monoclinic CuGaTeS in #9, neutral S vacancy (V_S) by r²SCAN+rVV10 -> change in net spin moment caused by a single vacancy 0.00 μ_B
orthorhombic ErNiGa2 in #63 by r²SCAN -> B0 107 GPa
monoclinic Sc2PtSi3 in #11 by r²SCAN -> formation energy per atom -0.9 eV per atom
Mg2NiO3 in C2/m, neutral O vacancy by r²SCAN+U -> change in net spin moment caused by a single vacancy 0.00 μ_B